- FeOF (space group Pmn2$_1$), 600 K: r²SCAN+U median mean free path (MFP) of heat-conducting phonons 4.1 nm, median group velocity of heat-carrying phonons 3.4 km s⁻¹, median τ of heat-carrying phonons 1.2 ps
- arsenopyrite-type FeSbS, 300 K: r2SCAN median mean free path (MFP) of heat-conducting phonons 120 nm, median group velocity of heat-carrying phonons 3.5 km s⁻¹, median τ of heat-carrying phonons 32 ps
- BaCa$_2$Se$_3$ (space group P-3m1), 300 K: r²SCAN+rVV10 median mean free path (MFP) of heat-conducting phonons 22 nm, median group velocity of heat-carrying phonons 1.9 km s⁻¹, median τ of heat-carrying phonons 12 ps
- ramsdellite MnO$_2$, 300 K: r²SCAN+U median mean free path (MFP) of heat-conducting phonons 98 nm, median group velocity of heat-carrying phonons 4.1 km s⁻¹, median τ of heat-carrying phonons 20 ps
- PtSnS (space group Pca2$_1$), 300 K: r2SCAN median mean free path (MFP) of heat-conducting phonons 110 nm, median group velocity of heat-carrying phonons 2.3 km s⁻¹, median τ of heat-carrying phonons 42 ps
- La$_2$FeGeO$_6$ (space group P-1), 300 K: r²SCAN+U median mean free path (MFP) of heat-conducting phonons 4.3 nm, median group velocity of heat-carrying phonons 2.5 km s⁻¹, median τ of heat-carrying phonons 2.1 ps
- BaSc$_2$(P$_2$O$_7$)$_2$ (space group P-1), 600 K: r2SCAN median mean free path (MFP) of heat-conducting phonons 2.8 nm, median group velocity of heat-carrying phonons 2.5 km s⁻¹, median τ of heat-carrying phonons 1.3 ps
- BaMgSn (space group Pnma), 600 K: r2SCAN median mean free path (MFP) of heat-conducting phonons 13 nm, median group velocity of heat-carrying phonons 2.0 km s⁻¹, median τ of heat-carrying phonons 6.6 ps
- NaSm3GeS7 (space group P63), at 300 K: r2SCAN median mean free path (MFP) of heat-conducting phonons 44 nm, median group velocity of heat-carrying phonons 2.6 km s⁻¹, median τ of heat-carrying phonons 15 ps
- Mg$_2$ZnN$_2$ (space group I4/mmm), 300 K: r2SCAN median mean free path (MFP) of heat-conducting phonons 38 nm, median group velocity of heat-carrying phonons 4.4 km s⁻¹, median τ of heat-carrying phonons 8.3 ps
- Ag2PdCr2S6 (space group C2/m), at 300 K: r2SCAN median mean free path (MFP) of heat-conducting phonons 20 nm, median group velocity of heat-carrying phonons 2.6 km s⁻¹, median τ of heat-carrying phonons 7.8 ps
- Gd$_2$CF$_2$ (space group P-3m1), 300 K: r2SCAN median mean free path (MFP) of heat-conducting phonons 22 nm, median group velocity of heat-carrying phonons 2.6 km s⁻¹, median τ of heat-carrying phonons 8.8 ps
- SrCaAl2Si2N6 (space group P1), at 300 K: r2SCAN median mean free path (MFP) of heat-conducting phonons 160 nm, median group velocity of heat-carrying phonons 4.6 km s⁻¹, median τ of heat-carrying phonons 23 ps
- Y$_2$CoTiO$_6$ (space group P2$_1$/c), 300 K: r²SCAN+U median mean free path (MFP) of heat-conducting phonons 38 nm, median group velocity of heat-carrying phonons 3.5 km s⁻¹, median τ of heat-carrying phonons 8.5 ps
- Ba$_2$FeNbO$_6$ (space group Fm-3m), 600 K: r²SCAN+U median mean free path (MFP) of heat-conducting phonons 4.9 nm, median group velocity of heat-carrying phonons 3.1 km s⁻¹, median τ of heat-carrying phonons 2.3 ps
- Ca2Cu2ZrS5 (space group C2/m), at 300 K: r2SCAN median mean free path (MFP) of heat-conducting phonons 11 nm, median group velocity of heat-carrying phonons 2.6 km s⁻¹, median τ of heat-carrying phonons 4.2 ps
- Ba2ZnSb2 (space group Ibam), at 300 K: r²SCAN+rVV10 median mean free path (MFP) of heat-conducting phonons 23 nm, median group velocity of heat-carrying phonons 1.7 km s⁻¹, median τ of heat-carrying phonons 11 ps
- AuInCr$_4$S$_8$ (space group F-43m), 300 K: r2SCAN median mean free path (MFP) of heat-conducting phonons 11 nm, median group velocity of heat-carrying phonons 2.1 km s⁻¹, median τ of heat-carrying phonons 6.1 ps
- CuGaI3Br (space group P1), at 300 K: r²SCAN+rVV10 median mean free path (MFP) of heat-conducting phonons 16 nm, median group velocity of heat-carrying phonons 1.3 km s⁻¹, median τ of heat-carrying phonons 11 ps
- BiAsSe (space group Pnma), 600 K: r²SCAN+rVV10 median mean free path (MFP) of heat-conducting phonons 6.9 nm, median group velocity of heat-carrying phonons 1.5 km s⁻¹, median τ of heat-carrying phonons 5.6 ps
- CaCuGeO₄·H₂O (space group P2₁/c), at a temperature of 300 K: r2SCAN median mean free path (MFP) of heat-conducting phonons 36 nm, median group velocity of heat-carrying phonons 3.0 km s⁻¹, median τ of heat-carrying phonons 11 ps
- CaZrSi2O7 (space group C2), at 600 K: r2SCAN median mean free path (MFP) of heat-conducting phonons 2.0 nm, median group velocity of heat-carrying phonons 3.2 km s⁻¹, median τ of heat-carrying phonons 0.66 ps
- Tl$_2$Mn$_3$Cl$_8$ (space group C2/m), 300 K: r²SCAN+U+rVV10 median mean free path (MFP) of heat-conducting phonons 12 nm, median group velocity of heat-carrying phonons 1.4 km s⁻¹, median τ of heat-carrying phonons 8.2 ps
- BaSrNI (space group R-3m), 300 K: r²SCAN+rVV10 median mean free path (MFP) of heat-conducting phonons 10 nm, median group velocity of heat-carrying phonons 1.8 km s⁻¹, median τ of heat-carrying phonons 6.1 ps